First-principles data

crystal, space group, theory, average volume per atom [A^3/atom]
TaCaNO₂, Pmc2₁, MACE-MPA-0 (machine-learned potential), 13.0
CdSn4Se5, I4/m, PET-MAD-S 1.6 (machine-learned potential), 26.6
Al₂Cu₃Co₅, Pm, EAM (force field), 12.2
SrGaN, P4/nmm, r²SCAN, 18.8
Hg₂Cd₂BeS₅, P1, PBEsol, 22.3
ordered Li₄OBr₀.₅Cl₁.₅, Amm2, HSE06, 13.7
Al₂Cu₃Au₂, C2/m, PBEsol, 13.9
Tl₂TeCl₄Br₂, I4/m, PET-OMat-S (machine-learned potential), 33.4